First-principles data

Al4 Mg1 Ti2 Zn1 in Pmmm was studied in r2SCAN meta-GGA, where its net magnetization equals 0.00 μB/atom. Within r2SCAN+rVV10, Hg2 Se4 Sn1 in P2₁2₁2₁ is found to have a net magnetization of 0.00 μB/atom.